DFT results

When Ba4Al5Ge3 in P-6m2 is calculated with DFT-r2SCAN, the E_f is -0.51 eV/atom.
We ran DFT-PBE on Ta3W4Al in I4/mmm, No. 139 and found that its E_f is 0.01 eV/atom.
When TmAg4Zn in Cmc21, No. 36 is calculated with DFT-PBEsol, the E_f is -0.25 eV/atom.
When LaPtBr in P21/c, No. 14 is calculated with DFT-PBE, the E_f is -1.44 eV/atom.
We ran r2SCAN+rVV10 on Bi3TeSe2F3 in Cm, No. 8 and found that its E_f is -1.30 eV/atom.
We ran r2SCANh on Li2ZnAl2S5 in P21 and found that its E_f is -1.38 eV/atom.
We ran DFT-r2SCAN on Mg2SiS4 in I-42m, No. 121 and found that its E_f is -1.28 eV/atom.
We ran DFT-r2SCAN on MnNiPd in I4mm and found that its E_f is -0.22 eV/atom.